Simulation summary

- amorphous In-Zn-O with In:Zn = 1:2, In atom (neighbours O at 2.08, 2.10, 2.14, 2.20 and 2.25 Å; nearest metal Zn at 3.11 Å; 5.16 Å from the defect) at an O vacancy (charge +1; the missing O was bonded to 2 In and 2 Zn; nearest metals In at 1.7 Å, Zn at 2.2 Å, Zn at 2.5 Å, In at 2.6 Å and Zn at 2.9 Å): r2SCAN meta-GGA (remark: a learned potential made the glass; it may ionize in a larger cell; this form is never the stable one in HSE06) net s spin on the atom (in its PAW sphere) 0.001 electrons, net p spin on the atom (in its PAW sphere) 0.000 electrons, net d spin on the atom (in its PAW sphere) 0.000 electrons